DFT results

Mg2YSi2 [P4/mmm], (001) in-plane biaxial strain of +1.6% by HSEsol → calculated Eg 0.00 eV
Hf2GeN4 [I-42d], under uniaxial strain of -1.2% in the [001] direction by HSE06 → calculated Eg 2.69 eV